Computed values

SOGGA predicts that ordered ZrCuSi0.25Ge0.75As in #121 has an energy relative to the composition-weighted average of ZrCuGeAs and ZrCuSiAs in their P4/nmm forms of 1.551 meV per atom.
hybrid DFT (HSE06) predicts that Zr4Cu4Si3GeAs4 in I-42m (remark: doubtful: it includes the strain energy of another functional's geometry) has an energy relative to the composition-weighted average of ZrCuGeAs and ZrCuSiAs in their P4/nmm forms of 0.946 meV per atom.